PW91 run on Ta3CN2(010) (Amm2, no. 38), 9.2-Å-thick slab (remark: doubtful: it includes the strain energy of another functional's geometry) finished: surface energy γ = 3.28 J/m2
DFT-PBE run on ordered Cd0.5Zn0.5S(11-20) (P3m1, no. 156), 5.9-Å-thick slab finished: surface energy γ = 0.32 J/m2
MACE-MPA-0 (machine-learned potential) run on PdRu3(111) (Pm-3m, no. 221), 4.4-Å-thick slab finished: surface energy γ = 1.91 J/m2
DFT-PBE run on D019 MoCo3(10-10) (P63/mmc, no. 194), 8.8-Å-thick slab finished: surface energy γ = 2.79 J/m2
PET-OMat-S (machine-learned potential) run on PdNiAl3(11-20) (P3m1, no. 156), 4.1-Å-thick slab finished: surface energy γ = 1.39 J/m2
Tersoff (force field) run on Si3C(11-20) (R3m, no. 160), 9.9-Å-thick slab finished: surface energy γ = 0.85 J/m2
DFT-PBEsol run on B3 zinc oxide(110), 11.3-Å-thick slab finished: surface energy γ = 1.05 J/m2
DFT-PBE run on ordered Mg0.5Zn0.5O(11-20) (R-3m, no. 166), 6.1-Å-thick slab finished: surface energy γ = 1.66 J/m2
DFT-PBEsol run on RhAl3(11-20) (P-6m2, no. 187), 7.3-Å-thick slab finished: surface energy γ = 1.60 J/m2
DFT-PBEsol run on ordered ReSi0.5Ge0.5(100) (P21, no. 4), 14.6-Å-thick slab (remark: doubtful: it includes the strain energy of another functional's geometry) finished: surface energy γ = 2.19 J/m2
DFT-PBEsol run on phenacite-type germanium nitride(0001), 7.7-Å-thick slab finished: surface energy γ = 2.17 J/m2
DFT-PBEsol run on WRu (R-3m), (11-20) surface, 6.9 Å film finished: surface energy γ = 3.11 J/m2
DFT-PBE run on TaNbC2 (R-3m), (11-20) surface, 9.4 Å film (remark: doubtful: it includes the strain energy of another functional's geometry) finished: surface energy γ = 3.18 J/m2
DFT-PBE run on ZnSiS3(010) (Cc, no. 9), 16.7-Å-thick slab (remark: doubtful: it includes the strain energy of another functional's geometry) finished: surface energy γ = 0.40 J/m2
MACE-MPA-0 (machine-learned potential) run on NaSn2As2(11-20) (R-3m, no. 166), 6.1-Å-thick slab finished: surface energy γ = 0.46 J/m2
SevenNet-0 (machine-learned potential) run on ordered Hg0.5Cd0.5(11-20) (R-3m, no. 166), 7.1-Å-thick slab finished: surface energy γ = 0.21 J/m2
DFT-PBE run on NiCuAl(11-20) (P3m1, no. 156), 5.3-Å-thick slab (remark: doubtful: it includes the strain energy of another functional's geometry) finished: surface energy γ = 1.84 J/m2
r2SCAN+rVV10 run on WMo (Cmmm), (010) surface, 6.7 Å film (remark: doubtful: it includes the strain energy of another functional's geometry) finished: surface energy γ = 3.67 J/m2
DFT-PBE run on Ag2Ga(10-10) (P-62m, no. 189), 13.6-Å-thick slab finished: surface energy γ = 0.74 J/m2
r2SCAN+SOC run on Ti2AgCu(110) (P4mm, no. 99), 6.7-Å-thick slab (remark: doubtful: it includes the strain energy of another functional's geometry) finished: surface energy γ = 1.91 J/m2
SevenNet-l3i5 (machine-learned potential) run on SrCO3 (Pnma), (110) surface, 8.4 Å film finished: surface energy γ = 0.60 J/m2
SevenNet-0 (machine-learned potential) run on BeSnP2(110) (I-42d, no. 122), 7.6-Å-thick slab finished: surface energy γ = 0.72 J/m2
DFT-PBE run on MnSnGe (P4/nmm), (100) surface, 4.3 Å film (remark: not the ground state) finished: surface energy γ = 0.73 J/m2
revPBE run on TiRuO4(010) (Cmmm, no. 65), 10.0-Å-thick slab (remark: doubtful: it includes the strain energy of another functional's geometry) finished: surface energy γ = 0.48 J/m2